When the reaction NH2* + H* → NH3(g) (recombinative desorption) at two neighbouring top atoms (Ga-NH2 and Ga-H) on otherwise H-covered Al$_{0.5}$Ga$_{0.5}$N(0001) surface (0.75 ML H (per top-layer atom), cell area 1.02 nm²) is calculated with transition-state theory on HSE06-D3(BJ)//r²SCAN+rVV10 (remark: r2SCAN+rVV10 missed its lab check on barriers; one random arrangement of the alloy; the products lie above the transition state; the surface rearranged as it relaxed), the log10 of the rate constant of crossing the barrier in s⁻¹ (from the start of the path, 700 °C) is 4.3, the log10 of the rate constant of crossing the barrier in s⁻¹ (from the start of the path, 900 °C) is 5.9 and the log10 of the rate constant of crossing the barrier in s⁻¹ (from the start of the path, 1100 °C) is 7.1. When a surface O atom (bonded to H and 2 Hf; accepting an H bond from O; 0.2 Å below the adsorbate-free surface's top heavy atom) beside reacted HCl (split into Cl (on Hf) and H (on O)) on OH-terminated m-HfO$_{2}$(001) (7.6 bridging OH nm⁻²) (adsorbed at an areal density of 0.95/nm²) is calculated with r²SCAN ΔSCF on r²SCAN+rVV10 geometries (remark: its lab check passed, but had no case like this; other products may be lower), the core-level O 1s binding energy (from the vacuum level of the adsorbate-free surface, calibrated to one measured line) is 537.04 eV, the core-level O 1s binding-energy shift (relative to the substrate's own line) is 1.73 eV, the initial-state part of the O 1s shift (relative to the substrate's own line) is 0.77 eV and the final-state (screening) part of the O 1s shift (relative to the substrate's own line) is 0.96 eV. We ran rev-vdW-DF2//r²SCAN+rVV10 on the reaction Al(acnac)* + F* + Hacnac(g) → Al(acnac)2* + HF(g) (acnac = 4-iminopent-2-en-2-olate) at a top Al atom (originally bonded to 3 F and 3 O) on fluorinated α-Al2O3(0001), with 10.2 F per nm² (in a rebuilt form of the surface, 1.37 nm² cell) (remark: not checked against measurements; the surface has many rebuilt forms, and lower ones may exist) and found that its reaction energy of the ligand's uptake is -0.39 eV. When Si on Al's site next to Ti on Al's site in wurtzite AlN (space group P63mc) (charge 0, spin 1, about C1 symmetry, nucleus: Ti with 4 N at 2.06 to 2.18 Å, part of the defect and with the most spin) is calculated with DD-PBE0 on HSE06 geometries, the net spin on the atom (in its Voronoi cell) is 1.591 electrons. We ran r²SCAN+rVV10 on a Si interstitial defect (Si$_{i}$) in hexagonal cadmium(II) sulfide and found that its Bader charge of the Si atom (defect charge 0) is 0.75 e. When Ta migration by the interstitial mechanism in IrO2 (space group P42/mnm) is calculated with PBEsol on r²SCAN geometries (remark: not checked against measurements; a structure wasn't relaxed in its final electronic state), the migration barrier (along [001]) is 0.88 eV, the migration barrier (in all three dimensions) is 1.13 eV and the solution energy at the highest saddle (against bulk Ta) is 1.32 eV. We ran RPBE on rescaled r²SCAN geometries on the Ti-F pair (Ti on Mo's site and F off-centre on a vacant Mo site) in Mo (molybdenum) (space group Im-3m) (cell with 108 lattice sites, actual separation 3.79 Å, nominal site separation 4.46 Å, 2 bridging host atoms, F 5-fold coordinated to Mo) (remark: the same calculation in r2SCAN missed its lab check on indium's pairs in Cu and Ag; may include binding to the vacancy beside F) and found that its binding energy (positive if they attract) is -0.018 eV. When the intermediate in the aqueous oxidation of the Si-Si bond of Si(SiH3)F2-SiH3 (a cluster model of silicon) by H2O2 (2 further explicit waters, etchant at 1 mol/L, multistep oxidation; at this point: adduct) is calculated with B3LYP-D4/C-PCM, the Si-Si distance (bond to the leaving group) is 2.364 Å, the Si-O distance (new bond) is 1.877 Å and the angle between the new bond and the bond to the leaving group is 87 degrees.